Relaxed structures from a DFT study of Si on Ga's site at the perfect screw dislocation in GaP (F-43m)

They can include metastable forms and reference structures, such as a clean host or a free molecule. Learned potentials proposed many of the starting structures, and made any amorphous part.

The defect in the dipole's cell (Ga287P288Si, charge +1), relaxed in r2SCAN:
576
Lattice="20.4179 -18.8984 1.9269 19.8643 18.8984 -1.9277 0 0 15.4207" pbc="T T T"
Ga 28.948 9.837 -0.94
P 13.328 8.986 -0.703
P 26.705 9.098 -0.73
Ga 13.309 6.626 -0.645
Ga 15.547 9.806 -0.589
Ga 24.465 13.042 -0.576
P 17.791 5.88 -0.486
P 24.483 5.942 -0.542
Ga 22.243 9.883 -0.526
P 15.524 12.154 -0.538
P 22.229 12.234 -0.494
Ga 17.742 12.941 -0.473
Ga 20.004 6.679 -0.443
P 19.97 9.081 -0.447
Ga 17.823 3.516 -0.339
P 17.739 15.296 -0.301
Ga 19.946 16.135 -0.287
Ga 39.158 0.384 0.023
P 19.874 18.486 -0.029
Ga 5.569 0.462 0.096
Ga 28.856 0.524 0.232
P 24.702 -3.513 0.378
Ga 13.578 -2.844 0.368
P 5.478 2.808 0.369
Ga 34.588 3.467 0.409
Ga 26.925 -2.697 0.466
P 32.366 2.63 0.566
Ga 7.703 3.557 0.609
Ga 11.352 -6.054 0.741
P 11.396 -3.735 0.662
P 7.704 5.928 0.712
P 29.22 -6.674 0.814
Ga 30.081 6.684 0.865
P 30.082 9.048 0.941
Ga 9.935 6.672 1.03
P 9.944 9.039 0.951
P 9.09 -6.701 1.071
Ga 31.435 -5.899 1.155
P 31.416 -3.506 1.248
Ga 27.832 3.672 1.243
P 27.826 6.002 1.167
Ga 12.18 9.788 1.167
Ga 25.604 9.888 1.237
P 12.245 2.687 1.296
P 14.452 5.874 1.328
P 25.595 12.253 1.308
Ga 6.773 -2.66 1.45
Ga 16.687 6.642 1.427
Ga 23.374 6.721 1.394
P 16.729 9.045 1.38
P 23.368 9.085 1.366
Si 18.881 9.827 1.422
Ga 14.393 12.941 1.376
P 4.557 -3.497 1.518
Ga 33.66 -2.805 1.523
P 10.306 -0.549 1.502
P 25.628 2.797 1.52
Ga 14.462 3.499 1.472
P 21.148 5.913 1.471
P 18.871 12.111 1.464
Ga 21.116 12.979 1.463
P 18.948 2.738 1.624
Ga 21.164 3.544 1.609
P 21.049 15.335 1.615
P 33.523 -0.457 1.828
Ga 12.445 0.357 1.846
Ga 25.586 0.425 1.829
P 23.405 -0.379 1.913
Ga 2.201 0.42 1.925
Ga 19.028 0.38 1.901
Ga 35.771 0.356 1.928
P 16.823 -0.437 1.951
P 6.688 -0.323 2.003
P 19.227 -16.16 2.201
Ga 21.441 -15.338 2.216
P 21.335 -3.548 2.203
Ga 16.887 -2.795 2.191
Ga 23.547 -2.727 2.242
P 19.146 -6.719 2.35
P 14.674 -3.607 2.315
P 35.73 2.702 2.29
Ga 4.363 3.585 2.309
P 21.417 -12.979 2.35
Ga 16.937 -12.253 2.393
Ga 23.64 -12.173 2.423
P 16.931 -9.889 2.444
Ga 19.157 -9.081 2.397
Ga 14.685 -5.967 2.443
Ga 21.367 -5.908 2.355
P 14.709 -13.062 2.487
P 23.638 -9.809 2.452
P 25.864 -6.638 2.511
P 28.126 -3.482 2.526
Ga 10.202 -2.798 2.499
Ga 25.862 -9.001 2.582
P 8.828 2.887 2.623
Ga 31.218 3.494 2.625
Ga 12.459 -9.111 2.651
P 12.462 -6.755 2.667
Ga 28.102 -5.858 2.686
P 31.221 5.865 2.723
Ga 8.747 0.566 2.896
Ga 28.883 0.564 2.851
Ga 28.953 9.854 2.919
P 11.084 5.873 3.023
P 32.596 -6.754 3.079
Ga 7.972 -5.859 3.058
P 28.965 2.884 3.125
Ga 11.081 3.498 3.122
Ga 26.713 6.738 3.144
P 13.319 9.018 3.135
P 26.711 9.099 3.141
P 7.991 -3.483 3.219
Ga 30.333 -2.796 3.247
Ga 13.31 6.649 3.217
P 24.486 5.948 3.318
P 19.97 9.078 3.288
Ga 15.541 9.815 3.304
Ga 22.243 9.876 3.288
P 15.513 12.167 3.319
Ga 24.463 13.033 3.275
P 34.809 -3.603 3.431
Ga 24.505 3.586 3.437
P 17.785 5.87 3.381
Ga 19.999 6.675 3.369
P 22.23 12.226 3.372
Ga 17.732 12.947 3.423
Ga 3.407 -2.733 3.503
P 15.588 2.7 3.458
Ga 17.81 3.501 3.519
P 17.722 15.308 3.537
Ga 37.023 -2.795 3.556
P 22.289 2.778 3.555
Ga 19.932 16.14 3.577
P 26.825 -0.324 3.743
P 3.263 -0.387 3.833
P 20.149 -0.408 3.849
P 36.965 -0.44 3.796
Ga 15.63 0.351 3.82
Ga 22.339 0.42 3.823
Ga 39.17 0.385 3.845
P 19.846 18.493 3.837
P 13.383 -0.46 3.919
Ga 5.446 0.423 3.917
Ga 32.58 0.356 3.902
P 22.566 -16.126 4.12
P 18.009 -3.584 4.131
Ga 20.22 -2.764 4.104
Ga 18.089 -15.383 4.158
P 24.693 -3.498 4.23
Ga 13.527 -2.811 4.222
P 30.442 -0.551 4.244
P 5.487 2.795 4.226
P 18.067 -13.021 4.3
Ga 20.29 -12.209 4.285
P 20.283 -9.846 4.326
P 22.5 -6.674 4.307
Ga 18.031 -5.944 4.272
Ga 26.905 -2.663 4.296
Ga 34.595 3.493 4.28
P 24.761 -12.954 4.357
Ga 15.815 -9.112 4.389
Ga 22.509 -9.037 4.364
P 15.811 -6.752 4.356
Ga 24.724 -5.863 4.395
Ga 13.591 -12.271 4.46
Ga 26.986 -12.166 4.528
P 13.591 -9.913 4.53
P 26.987 -9.808 4.532
P 11.28 -3.51 4.497
P 32.378 2.68 4.453
Ga 7.691 3.671 4.505
Ga 11.303 -5.905 4.59
P 7.687 6.003 4.58
P 29.228 -6.699 4.673
Ga 30.074 6.67 4.714
Ga 29.223 -9.059 4.753
P 9.952 9.048 4.805
P 30.078 9.037 4.791
P 9.082 -6.675 4.933
Ga 9.939 6.684 4.884
Ga 31.485 -6.049 5.004
P 27.84 5.928 5.034
P 31.531 -3.732 5.084
Ga 27.841 3.556 5.138
Ga 12.188 9.793 5.052
Ga 25.572 9.891 5.087
P 12.225 2.629 5.18
P 14.43 5.836 5.181
Ga 23.358 6.723 5.247
P 16.65 9.009 5.233
P 23.334 9.086 5.213
P 25.576 12.248 5.168
Ga 6.792 -2.697 5.277
Ga 14.444 3.464 5.337
P 21.128 5.938 5.315
Ga 16.652 6.641 5.287
Ga 18.855 9.839 5.277
P 18.877 12.191 5.327
Ga 14.395 12.936 5.254
Ga 21.102 13.007 5.323
P 4.564 -3.512 5.367
Ga 33.711 -2.839 5.379
P 25.615 2.809 5.378
Ga 8.717 0.521 5.513
P 18.946 2.74 5.476
Ga 21.156 3.566 5.452
P 21.072 15.362 5.465
Ga 25.704 0.46 5.65
P 33.78 -0.486 5.701
P 16.818 -0.443 5.746
Ga 19.014 0.381 5.725
P 6.579 -0.373 5.791
P 23.487 -0.363 5.765
Ga 2.192 0.419 5.811
Ga 35.932 0.361 5.787
Ga 12.352 0.314 5.915
P 19.227 -16.161 6.049
Ga 16.878 -2.799 6.03
Ga 21.441 -15.344 6.065
P 14.667 -3.615 6.138
P 21.346 -3.539 6.066
Ga 23.56 -2.714 6.105
P 35.758 2.701 6.139
Ga 4.359 3.584 6.149
P 21.419 -12.984 6.202
P 19.152 -6.712 6.21
Ga 21.374 -5.901 6.213
Ga 16.942 -12.242 6.252
Ga 23.641 -12.176 6.278
P 16.936 -9.881 6.305
P 23.634 -9.815 6.306
Ga 19.161 -9.074 6.255
Ga 14.681 -5.975 6.283
P 14.717 -13.044 6.355
Ga 25.862 -9.023 6.431
P 25.853 -6.66 6.36
P 28.086 -3.512 6.351
P 8.821 2.76 6.412
Ga 12.454 -9.116 6.473
P 12.453 -6.756 6.462
Ga 28.082 -5.875 6.529
P 30.428 -0.568 6.548
Ga 31.18 3.503 6.508
Ga 10.199 -2.896 6.566
P 31.204 5.871 6.584
Ga 28.94 9.836 6.77
Ga 7.948 -5.874 6.927
Ga 30.333 -2.893 6.89
P 10.29 -0.571 6.909
P 11.065 5.863 6.874
P 32.593 -6.748 6.994
P 28.96 2.766 7.046
Ga 11.038 3.496 6.951
Ga 26.699 6.746 6.971
P 13.309 8.982 6.998
P 26.693 9.099 6.979
P 7.949 -3.512 7.106
Ga 13.302 6.622 7.069
Ga 15.526 9.79 7.149
Ga 24.455 13.04 7.138
P 17.793 5.885 7.232
P 24.476 5.948 7.168
Ga 20.011 6.697 7.245
P 20.005 9.059 7.191
Ga 22.23 9.87 7.164
P 15.53 12.149 7.175
P 22.226 12.23 7.225
P 34.806 -3.608 7.318
P 15.612 2.705 7.318
Ga 24.494 3.585 7.307
Ga 17.746 12.963 7.265
Ga 37.019 -2.802 7.425
Ga 3.426 -2.712 7.354
P 22.275 2.786 7.402
Ga 17.821 3.524 7.373
P 17.733 15.318 7.4
Ga 19.945 16.141 7.428
Ga 32.49 0.319 7.542
Ga 22.327 0.425 7.645
P 3.349 -0.366 7.693
P 20.121 -0.402 7.692
P 26.717 -0.369 7.665
P 36.963 -0.448 7.708
Ga 15.79 0.361 7.671
Ga 39.157 0.385 7.732
P 19.874 18.493 7.68
P 13.64 -0.489 7.756
Ga 5.567 0.46 7.807
Ga 28.855 0.525 7.944
P 22.559 -16.123 7.978
Ga 18.104 -15.372 8.013
P 17.993 -3.576 7.983
Ga 20.206 -2.759 7.954
Ga 20.296 -12.206 8.139
Ga 18.021 -5.938 8.126
P 24.701 -3.512 8.089
Ga 13.577 -2.846 8.079
P 5.476 2.806 8.08
Ga 34.587 3.468 8.119
P 18.075 -13.015 8.154
P 24.763 -12.953 8.214
P 20.287 -9.846 8.181
Ga 15.804 -9.106 8.245
Ga 22.511 -9.039 8.22
P 15.798 -6.743 8.212
P 22.501 -6.678 8.163
Ga 26.925 -2.696 8.177
Ga 13.577 -12.255 8.319
Ga 24.725 -5.872 8.25
P 32.365 2.631 8.276
Ga 7.701 3.555 8.319
Ga 26.983 -12.147 8.412
P 13.571 -9.887 8.386
P 26.991 -9.791 8.399
P 11.394 -3.737 8.372
P 7.702 5.926 8.422
P 29.222 -6.675 8.524
Ga 11.351 -6.055 8.452
Ga 29.232 -9.045 8.609
Ga 30.076 6.685 8.576
Ga 9.932 6.67 8.739
P 9.939 9.037 8.661
P 30.075 9.048 8.652
P 9.088 -6.701 8.782
Ga 31.437 -5.901 8.867
P 27.82 6.005 8.878
Ga 12.174 9.785 8.877
Ga 25.586 9.887 8.95
P 31.418 -3.508 8.959
P 12.237 2.677 9.005
Ga 27.828 3.674 8.954
P 14.436 5.854 9.038
P 25.591 12.252 9.019
Ga 16.657 6.653 9.135
Ga 23.361 6.73 9.105
P 16.656 9.016 9.085
P 23.353 9.092 9.077
Ga 18.874 9.829 9.132
Ga 14.398 12.937 9.086
P 4.558 -3.497 9.23
Ga 33.662 -2.805 9.236
Ga 6.772 -2.66 9.161
P 10.303 -0.553 9.213
P 25.623 2.802 9.231
Ga 14.45 3.49 9.182
P 21.136 5.924 9.181
P 18.872 12.187 9.179
Ga 21.093 13.002 9.174
P 18.947 2.74 9.334
Ga 21.159 3.56 9.318
P 21.062 15.356 9.326
P 33.524 -0.457 9.537
Ga 25.584 0.43 9.539
P 23.403 -0.372 9.623
Ga 2.201 0.424 9.636
Ga 12.441 0.351 9.556
Ga 19.026 0.385 9.611
Ga 35.772 0.356 9.636
P 16.822 -0.437 9.661
P 6.688 -0.323 9.714
P 19.227 -16.159 9.91
Ga 21.442 -15.338 9.926
P 21.335 -3.547 9.914
Ga 16.886 -2.795 9.901
P 14.673 -3.607 10.026
Ga 23.546 -2.722 9.952
P 35.731 2.703 9.999
Ga 4.364 3.587 10.02
P 21.418 -12.979 10.059
Ga 16.937 -12.252 10.103
Ga 23.64 -12.173 10.133
Ga 19.157 -9.08 10.107
P 19.146 -6.718 10.06
Ga 21.368 -5.906 10.065
P 14.709 -13.061 10.198
P 16.931 -9.889 10.155
P 23.64 -9.809 10.162
P 25.865 -6.639 10.221
Ga 14.683 -5.967 10.153
P 28.127 -3.482 10.236
Ga 10.2 -2.801 10.209
Ga 25.865 -9.001 10.291
P 8.826 2.886 10.333
Ga 31.217 3.494 10.336
Ga 12.455 -9.111 10.362
P 12.46 -6.755 10.377
Ga 28.103 -5.859 10.396
P 31.219 5.865 10.432
Ga 8.747 0.565 10.606
Ga 28.882 0.564 10.561
Ga 28.945 9.854 10.63
P 11.078 5.87 10.734
P 32.598 -6.757 10.789
Ga 7.967 -5.86 10.769
P 28.963 2.885 10.835
Ga 11.078 3.497 10.831
P 7.989 -3.485 10.93
Ga 13.304 6.648 10.923
Ga 26.707 6.741 10.856
P 13.297 9.016 10.855
P 26.702 9.102 10.854
Ga 30.335 -2.798 10.957
P 24.478 5.954 11.029
Ga 15.521 9.803 10.987
Ga 22.228 9.865 11.02
P 15.519 12.162 11.027
Ga 24.453 13.032 10.984
P 34.812 -3.604 11.141
Ga 24.5 3.592 11.149
P 17.787 5.874 11.083
Ga 20.005 6.691 11.1
P 20.003 9.053 11.07
P 22.226 12.223 11.074
Ga 17.738 12.971 11.105
Ga 3.412 -2.719 11.214
P 15.587 2.699 11.166
Ga 17.808 3.51 11.226
Ga 37.024 -2.788 11.266
P 22.282 2.788 11.267
P 17.718 15.327 11.257
Ga 19.932 16.148 11.283
P 3.269 -0.375 11.544
P 36.965 -0.435 11.506
P 26.825 -0.323 11.452
Ga 15.629 0.351 11.53
Ga 22.337 0.428 11.533
P 19.848 18.499 11.548
P 13.383 -0.461 11.629
P 20.148 -0.406 11.559
Ga 5.45 0.43 11.628
Ga 32.581 0.355 11.612
Ga 39.17 0.389 11.556
P 22.567 -16.122 11.831
P 18.009 -3.583 11.841
Ga 20.22 -2.762 11.814
Ga 18.09 -15.382 11.867
P 24.693 -3.497 11.938
Ga 13.526 -2.812 11.933
P 5.489 2.8 11.937
P 18.067 -13.021 12.009
Ga 20.291 -12.208 11.995
P 20.284 -9.846 12.036
P 22.5 -6.674 12.016
Ga 18.031 -5.943 11.982
Ga 26.905 -2.662 12.005
P 30.443 -0.551 11.953
Ga 34.597 3.49 11.991
P 24.761 -12.953 12.067
Ga 15.814 -9.112 12.099
Ga 22.51 -9.037 12.073
P 15.811 -6.752 12.066
Ga 24.725 -5.862 12.105
Ga 13.59 -12.272 12.17
Ga 26.985 -12.166 12.239
P 13.589 -9.914 12.239
P 26.987 -9.808 12.244
P 11.279 -3.51 12.208
P 32.379 2.679 12.162
Ga 7.692 3.674 12.216
Ga 11.301 -5.906 12.301
P 7.687 6.005 12.292
P 29.228 -6.699 12.383
Ga 30.074 6.67 12.424
Ga 29.223 -9.059 12.465
P 9.948 9.049 12.523
P 30.078 9.036 12.499
P 9.08 -6.675 12.644
Ga 9.939 6.685 12.595
Ga 31.485 -6.051 12.713
P 27.84 5.927 12.743
P 31.533 -3.733 12.794
Ga 27.841 3.555 12.848
Ga 12.185 9.794 12.768
Ga 25.572 9.893 12.809
P 12.225 2.63 12.89
P 14.43 5.837 12.888
P 16.651 9.01 12.928
P 23.335 9.088 12.943
P 25.576 12.249 12.876
Ga 14.394 12.936 12.948
Ga 6.792 -2.696 12.988
Ga 14.445 3.465 13.043
P 21.128 5.94 13.045
Ga 16.652 6.642 12.982
Ga 23.358 6.725 12.965
Ga 18.857 9.841 12.983
P 18.877 12.193 13.021
Ga 21.103 13.008 13.018
P 4.566 -3.51 13.076
Ga 33.714 -2.84 13.088
P 25.614 2.808 13.086
Ga 8.72 0.524 13.224
P 18.946 2.741 13.184
Ga 21.156 3.568 13.175
P 21.073 15.363 13.171
P 33.78 -0.487 13.412
Ga 19.014 0.381 13.434
Ga 25.704 0.46 13.359
P 6.581 -0.371 13.502
P 16.818 -0.443 13.457
P 23.486 -0.363 13.473
Ga 2.193 0.424 13.521
Ga 35.934 0.357 13.501
Ga 12.353 0.316 13.625
Ga 16.878 -2.798 13.741
P 19.227 -16.158 13.76
Ga 21.442 -15.342 13.776
P 14.667 -3.615 13.849
P 21.346 -3.539 13.776
Ga 23.56 -2.714 13.814
P 21.419 -12.982 13.913
P 19.152 -6.712 13.92
Ga 21.374 -5.901 13.923
P 35.76 2.699 13.852
Ga 4.36 3.587 13.859
Ga 16.943 -12.243 13.962
Ga 23.641 -12.174 13.989
P 16.936 -9.881 14.015
P 23.634 -9.814 14.016
Ga 19.161 -9.074 13.965
Ga 14.681 -5.975 13.994
P 14.717 -13.045 14.065
Ga 25.861 -9.022 14.142
P 25.853 -6.659 14.07
P 28.086 -3.512 14.06
P 8.824 2.764 14.123
Ga 12.454 -9.116 14.183
P 12.453 -6.756 14.172
Ga 28.082 -5.875 14.239
Ga 31.182 3.502 14.217
Ga 10.199 -2.894 14.277
P 30.429 -0.569 14.257
P 31.206 5.87 14.293
Ga 7.949 -5.873 14.637
Ga 30.333 -2.893 14.598
P 10.292 -0.569 14.619
P 11.071 5.868 14.585
P 32.591 -6.748 14.705
Ga 11.043 3.5 14.661
Ga 26.706 6.744 14.682
P 7.949 -3.511 14.817
P 28.962 2.764 14.755
P 34.807 -3.61 15.03
P 15.613 2.707 15.027
Ga 24.499 3.58 15.019
Ga 37.021 -2.805 15.142
Ga 3.427 -2.711 15.06
P 22.28 2.777 15.115
Ga 32.49 0.319 15.252
P 36.964 -0.452 15.427
P 3.35 -0.365 15.402
P 20.122 -0.404 15.401
P 26.718 -0.371 15.374
Ga 15.791 0.361 15.381
Ga 22.33 0.417 15.356
P 13.64 -0.487 15.466
P 22.561 -16.12 15.689
Ga 18.104 -15.373 15.724
P 17.993 -3.577 15.693
Ga 20.207 -2.76 15.665
Ga 20.296 -12.207 15.849
Ga 18.022 -5.939 15.836
P 18.075 -13.016 15.865
P 24.763 -12.951 15.925
P 20.286 -9.847 15.891
Ga 22.51 -9.039 15.93
P 15.798 -6.743 15.922
P 22.501 -6.679 15.873
Ga 13.579 -12.256 16.028
Ga 15.805 -9.106 15.955
Ga 24.725 -5.873 15.96
Ga 26.983 -12.146 16.123
P 13.572 -9.887 16.095
P 26.988 -9.79 16.112
Ga 29.228 -9.044 16.323
